First-principles data

| formula | symmetry | functional | remark | result |
|---|---|---|---|---|
| YFI2 | P6_3/mmc | rVV10 | - | ΔEf -2.62 eV/atom |
| Hf2CuGa | Amm2 | GGA-PBEsol | - | average DOS within approximately ±0.2 eV of the Fermi level 0.897 states/eV per atom; average electron speed at the Fermi level 3.318 10⁵ m/s; modulus of rigidity (Hill average) 65.82 GPa; E_Hill 170.2 GPa; isotropically averaged Drude plasma energy 4.416 eV; mean ρ0 × λ over crystal directions 10.14 10⁻¹⁶ Ω m² |
| In2BSb3 | P3m1 | r²SCAN | - | lowest zone-center optical phonon frequency (negative if imaginary) 25.07 1/cm |
| InGa2BAsP3 | Cm | LDA | doubtful: it includes the strain energy of another functional's geometry | ΔEf -0.11 eV/atom |